First-principles data

DFT-PBEsol gives polar o-HfO₂ co-doped on the cation sublattice with Lu (6.25%) and Nb (6.25%) (stress-free, one quasi-random Hf28Lu2Nb2O64 cell) (remark: not checked against measurements) a mean optical permittivity of 5.24.
harmonic transition-state theory on r2SCAN+rVV10//rev-vdW-DF2 gives CNH(ads) → NH(ads) + C(ads) on Mo(111) (remark: the same calculation in rev-vdW-DF2 missed its lab check on barriers) a log10 of the forward rate constant in s⁻¹ (200 °C) of 6.7, a log10 of the forward rate constant in s⁻¹ (300 °C) of 7.8, a log10 of the forward rate constant in s⁻¹ (400 °C) of 8.6 and a log10 of the backward rate constant in s⁻¹ (300 °C, per site at unit coverages) of 3.4.
DFT-PBEsol predicts that an iridium-for-silicon substitution in cubic Co1 Si1 in P2₁3 (remark: it's magnetic in only some functionals) has a local magnetic moment of the Ir defect atom along the cell's of 0.00 μB.
HSE06-D3(BJ)//r2SCAN+rVV10 gives the reaction O-H* + PH3 → O-PH2* + H2 on amorphous Si₂N₂O (1.7 NH₂/nm², 3.4 OH/nm², 3.4 NH/nm²) (1.18 nm² cell) (remark: not checked against measurements; its edge-sharing tetrahedra may be unusually reactive; one patch of a glass that a learned potential made; the gaseous product is hardly bound there; the slab has a lower form) a reaction energy (from the separated reactants to the adsorbed products) of 0.24 eV.
r2SCAN-D4//ωB97X-D3(BJ) predicts that the dissociative attachment process e + ReF₃ → F + ReF₂⁻ in the gas phase (remark: not checked against measurements) has a thermochemical threshold energy at 0 K of 3.27 eV.
r2SCAN on HSE06 geometries gives the platinum-nitrogen pair (Pt(Si)–N(Si)) in Si (charge 0, spin 1/2, about C1 symmetry, nucleus: Si with 4 Si at 2.35 to 2.36 Å, 5.98 Å from the atom with the most spin) (remark: this charge is never the stable one) a net spin on the atom (in its Voronoi cell) of 0.032 electrons.
DFT-PBEsol gives the Mo adatom on Al-terminated A15 Mo3Al(111) (ideal cut, lowest-energy termination) (remark: the same calculation in r2SCAN missed its lab check on pure metals' adatoms; its lowest form is Mo on Al's site plus Al adatom; this ideal face wouldn't be stable in equilibrium) a migration barrier of 2.01 eV and a migration barrier counted from the lowest metastable state on its path of 1.63 eV.
r2SCAN-D4/SMD//B3LYP-D4 with no outer waters and a literature proton hydration energy predicts that the aqueous-phase conversion of [PbCl(H₂O)₃]⁺ to [PbCl(OH)(H₂O)₂] with release of H⁺ (remark: the same calculation in ωB97M-V/SMD missed its lab check; the method's mean absolute error on like measurements is 4.0 log units) has a pKa at 25 °C of 7.8.